DFT results

Ce1 Co1 Ge3 (#107), (100) face, 4.3 Å thick film
functional: HSE06
remark: doubtful: it includes the strain energy of another functional's geometry
surface energy per unit area: 1.22 J m⁻²

Al1 Ba2 Pt1 (#160), (11-20) face, 8.9 Å thick film
functional: HSEsol
remark: doubtful: it includes the strain energy of another functional's geometry
surface energy per unit area: 0.50 J m⁻²

corundum-type Ga2O3, (0001) face, 6.7 Å thick film
functional: PBEsol
surface energy per unit area: 1.02 J m⁻²

Mg1 Pt2 Sn3 Sr2 (#8), (010) face, 8.8 Å thick film
functional: PBEsol
surface energy per unit area: 0.97 J m⁻²

Au1 In8 Pd6 (#148), (10-11) face, 12.5 Å thick film
functional: HSE06
remark: doubtful: it includes the strain energy of another functional's geometry
surface energy per unit area: 1.06 J m⁻²

N1 Pd1 Ti2 (#194), (11-20) face, 7.4 Å thick film
functional: PET-MAD-S 1.6 (machine-learned potential)
surface energy per unit area: 2.38 J m⁻²

C3 Hf2 Zr1 (#139), (110) face, 4.6 Å thick film
functional: vdW-DF3-opt2
remark: doubtful: it includes the strain energy of another functional's geometry
surface energy per unit area: 2.13 J m⁻²

Co4 Ni1 (#71), (001) face, 12.2 Å thick film
functional: r2SCAN
remark: doubtful: it includes the strain energy of another functional's geometry
surface energy per unit area: 2.70 J m⁻²

Ga1 S8 Ti2 V2 (#44), (110) face, 9.7 Å thick film
functional: HSE06
remark: doubtful: it includes the strain energy of another functional's geometry
surface energy per unit area: 0.30 J m⁻²

Mo8 V3 (#12), (100) face, 4.7 Å thick film
functional: SevenNet-l3i5 (machine-learned potential)
surface energy per unit area: 2.62 J m⁻²

C2 Mo1 N2 Zr3 (#8), (010) face, 4.8 Å thick film
functional: SevenNet-l3i5 (machine-learned potential)
surface energy per unit area: 2.48 J m⁻²

Ba2InO4 (I4/mmm), (100) surface, 10.5 Å film
functional: mBEEF
remark: doubtful: it includes the strain energy of another functional's geometry
surface energy per unit area: 0.73 J m⁻²

Ba3In4Ge2 (C2/m), (010) surface, 7.1 Å film
functional: PET-OMat-S (machine-learned potential)
surface energy per unit area: 0.53 J m⁻²

Ir4 Ni1 Ru4 (#139), (001) face, 3.8 Å thick film
functional: MACE-MPA-0 (machine-learned potential)
surface energy per unit area: 2.61 J m⁻²

Cl2 K1 (#12), (010) face, 8.6 Å thick film
functional: HSE12
remark: doubtful: it includes the strain energy of another functional's geometry
surface energy per unit area: 0.26 J m⁻²

WPt4Cu3 (I4/mmm), (100) surface, 5.8 Å film
functional: PBEsol
surface energy per unit area: 2.42 J m⁻²